Formula & Space group & System & Functional & Result & experiment \\
\hline
SbAs & R3m & +3% [112̄0]/[0001] shear strain & LDA & lowest zone-center optical phonon frequency (negative if imaginary) 115.9 1/cm & - \\
TlI & Fm-3m & - & PBE & calculated Eg 2.2 eV & TlI (Cmcm): band gap 2.8 eV \\
ordered Hf₀.₇₅Zr₀.₂₅O₂ & P4̄m2 & - & HSE06@PBE & calculated smallest valence-to-conduction band gap at the same k-point 6.425 eV & - \\
Hf3Zr3C4 & P3m1 & on the lattice of Hf3Ti3C4 & r²SCAN & mean density of states in a window of roughly ±0.2 eV centred on EF 0.180 states/eV per atom & - \\
SrZrO₂Te & P4/mmm & - & PBEsol & average electron effective mass 0.27 m₀ & - \\
TiMoCo₆ & P6̄m2 & under biaxial strain of +2.4% in the (0001) plane, other dimensions fixed & r²SCAN & calculated Eg 0.0 eV & - \\
Mg₃SbBi & P3m1 & biaxially strained by -1.6% in the (0001) plane & PBEsol & out-of-plane strain ε⊥ for the (0001) orientation 0.946 % & - \\
Ti₂ZrSnO₈ & I4̄ & - & PBEsol & average volume per atom 11 Å³ per atom & - \\